Computed values

| crystal | case | functional | result |
|---|---|---|---|
| Pd_Ti in TiSi(210) (Si/Ti-terminated, site depth 0.8 Å) | b < c < a setting | rev-vdW-DF2 | height of Pd above the clean surface's top atoms -0.91 Å; displacement of Pd from the lattice site 0.07 Å; distance from Pd to the nearest Si 2.44 Å; Bader charge of Pd -0.60 e; largest displacement of a host atom 0.06 Å |
| substitutional Pd replacing one Si atom at a depth of 0.6 Å beneath the Si-terminated hexagonal MoSi₂(101̄1) surface | - | rev-vdW-DF2 | height of Pd above the clean surface's top atoms -0.27 Å; displacement of Pd from the lattice site 0.32 Å; distance from Pd to the nearest Si 2.42 Å; distance from Pd to the nearest Mo 2.81 Å; Bader charge of Pd -0.47 e; largest displacement of a host atom 0.16 Å |